r2SCAN+rVV10 gives a freestanding HfO2 membrane with (001) faces and 6 cation layers, derived from the monoclinic P21/c polymorph (after adsorption of 1 HF per 26 Å² on each of the two surfaces) (remark: not checked against measurements) an in-plane surface stress τ in the direction of the 5.09 Å cell vector (positive in tension) of 0.72 N/m, a surface stress σ_s perpendicular to the 5.09 Å cell vector (negative if compressive) of 2.23 N/m and a surface shear stress magnitude along the 5.09 Å cell vector of 1.12 N/m.